{"compound": "C10H8Br2Cl2CuN2", "space_group": "P21/c", "method": "DFT-HSE06", "magnitude of the largest Cu magnetic moment within atomic spheres [Bohr magnetons]": 0.65}
{"compound": "monoclinic VRbCsS3", "space_group": "#12", "method": "r²SCAN+rVV10", "conduction-band effective mass [m_e]": 3.50}
{"compound": "tetragonal Co2ErB2", "space_group": "#139", "method": "DFT-r2SCAN", "magnitude of CQ(B) [MHz]": 0.987, "maximum boron nuclear quadrupole resonance (NQR) frequency [MHz]": 0.494}
{"compound": "hexagonal SnNi5Nd", "space_group": "#194", "method": "DFT-r2SCAN", "tin 5p occupation number per atom": 2.9, "tin 5p band centre (filled states only, Fermi level at zero) [eV]": -3.71}
{"compound": "monoclinic Ir3BiBa2O12", "space_group": "#12", "method": "DFT-r2SCAN", "mean Bader charge on barium atoms [e]": 1.68, "mean Bader charge on bismuth atoms [e]": 2.17, "mean Bader charge on iridium atoms [e]": 2.17, "mean Bader charge on oxygen atoms [e]": -1.00}
{"compound": "orthorhombic KCsAsP2", "space_group": "#69", "method": "r²SCAN+rVV10", "mean atomic volume [A^3/atom]": 31.2}
{"compound": "cubic InPt4Tb", "space_group": "#216", "method": "DFT-r2SCAN", "450 nm reflectance [%]": 55, "550 nm reflectance [%]": 60, "633 nm reflectance [%]": 55, "650 nm reflectance [%]": 54}
{"compound": "tetragonal Sn2PdRuSr", "space_group": "#129", "method": "DFT-r2SCAN", "450 nm reflectance [%]": 45, "550 nm reflectance [%]": 55, "633 nm reflectance [%]": 60, "650 nm reflectance [%]": 60}